DFT results

Q: What does r2SCAN ΔSCF give for the hydrogen–beryllium complex (H(i)–Be(B)) in c-BN (charge 0, atom: Be with 1 H at 1.40 Å and 3 N at 1.56 to 1.63 Å, part of the defect) (remark: such values missed their lab check, which had only other elements; functionals differ on Be's initial-state shifts)?
A: The initial-state term of ΔE_B(Be 1s) (reference: Be on the B site, defect charge -1) is 2.00 eV and the final-state contribution to the Be 1s core-level shift relative to Be on the B site in charge state -1 is 0.02 eV.

Task: estimate the r2SCAN meta-GGA result for near-interface Sn_Ga plus F in an a-HfO2/a-InGaZnO4 stack (1.1 angstroms inside the InGaZnO4 (amorphous) from interface 1) (remark: one site in one model; a lower state of another sort isn't counted; the passivant doesn't stay bonded at the defect; includes a wider rearrangement of the stack; not checked against measurements).
Answer: binding energy of F relative to interstitial F at 5.0 Å into the amorphous InGaZnO4, positive for bound, E_F at the a-InGaZnO4 VBM 1.76 eV

Q: What does r2SCAN+rVV10 give for SnCl4 on Si(111) terminated by one H atom per surface Si atom (molecularly adsorbed at 0.87 per nm²)?
A: The Bader charge on the adsorbate (net, positive for electron loss) is -0.02 e and the VL shift upon adsorption is 0.08 eV.

Q: What does r2SCAN+rVV10 give for Ir(111), with a quarter layer of O in fcc hollows (2×2), after adsorbing 23.6 F per nm² (1.02 nm² cell) (remark: a rebuilt layer, which a real surface needn't reach)?
A: The mean net atomic charge (Bader) of added F with 1 Ir neighbors is -0.49 e and the mean F-Ir bond distance for added F coordinated to 1 Ir is 1.859 angstrom.

Task: estimate the PBE0-D3(BJ)//ωB97X-D3(BJ) result for gaseous VH(NHMe)3⁻ (triplet, anion of: hydridotris(methylamido)vanadium) (remark: the singlet is spin-contaminated, so the true gap is probably about twice this).
Answer: electronic energy of the singlet state with respect to the triplet state 0.52 eV

Task: estimate the r2SCAN+rVV10 result for one triplet O2 molecule in amorphous ZrSiO4 network (at one cell's bottleneck, in a ring of 5 Zr, 4 Si and 9 O atoms, centred 2.01 Å from the nearest atom of the undisturbed glass, closest contact O to O 2.44 Å) (remark: not checked against measurements; a learned potential made the glass; bonds of the glass change; the search can miss sites where the gas takes an electron or reacts).
Answer: permeation activation energy E_P (maximum along the most favorable pathway through the glass, measured from the free gas) 0.99 eV, migration barrier from the lowest-energy site to the highest saddle point on the most favorable path through the glass 0.94 eV and ΔZPE (permeation barrier) 0.05 eV

Q: What does RPBE on rescaled r2SCAN geometries give for the oxygen interstitial (O(i)) in TaSi2 (space group P6222) (ground-state site, O source: H2O, by-product: H2) (remark: not checked against measurements)?
A: The solution energy E_sol excluding zero-point energy is 2.77 eV and the dissolution energy with r2SCAN zero-point correction is 2.56 eV.

Q: What does LAK on r2SCAN geometries give for an O atom (bonded to 3 Ga at 1.83 to 1.91 Å) in amorphous In-Ga oxide (In:Ga = 1:5) (defect-free, quenched sample 4) (remark: such values missed their lab check; a learned potential made the glass)?
A: The ¹⁷O quadrupolar coupling constant C_Q is 4.77 MHz.

Task: estimate the rev-vdW-DF2 result for the reaction Rh(C2H4)2(Cp)* → Rh(cyclo[CCHCHCHCH])(C2H4)2* + H* on Rh(211) precovered with 7.3 CO per nm² (lateral cell area: 1.78 nm²) (remark: this method missed its lab check on clean surfaces' barriers; an adsorbate's ring lies on the surface, and has nearly left its metal; an adsorbed state may be short-lived).
Answer: forward barrier E_a,fwd, referenced to the adsorbed reactant 0.44 eV

Task: estimate the ωB97M-V/SMD//B3LYP-D4 result for the Hf–N hydrolysis step in wet etching of surface-oxidized hafnium nitride by aqueous acid (H3O⁺ on the Hf(OH)3-NHHf(OH)3 cluster) (1 M etchant, +3 explicit H2O, hydrolytic cleavage) (remark: this method missed its lab check; the vibrations don't confirm a saddle; the metal has fewer neighbors than in many solids, so may react far more easily than its film; the metal may hold too few waters; ωB97M-V's barriers on metals are below measured ones; forms with a further bridge, which can be much lower, were left out).
Answer: gas-phase electronic contribution to the activation free energy at 25 °C 85.0 kJ mol⁻¹, contribution of implicit solvation to the free energy of activation at 25 °C -23.4 kJ mol⁻¹, ZPE contribution to ΔG‡ at 25 °C -5.7 kJ mol⁻¹, thermal enthalpy contribution to the Gibbs free energy of activation at 25 °C -0.1 kJ mol⁻¹ and −TΔ‡S (25 °C) -0.8 kJ mol⁻¹

Task: estimate the rev-vdW-DF2 result for an ordered monolayer of the carboxylic acid C5H10O2 (R-COOH → RCOO* + H*, R = butyl, H* on a surface anion) on clean GaN(10-10) surface (remark: this kind of calculation missed its lab check).
Answer: SAM packing density with the lowest energy per adsorbate (2.43 vs 3.04 vs 4.06) 2.43 molecules/nm²

Task: estimate the r2SCAN with semicore states result for an In atom (bonded to 5 O at 2.12 to 2.18 Å) in a-In–Ga–Zn–O with cation ratio In:Ga:Zn = 1:4:1 (no defects, quench #5) (remark: such values missed their lab check, which had only other elements; a learned potential made the glass).
Answer: C_Q(¹¹⁵In) -210 MHz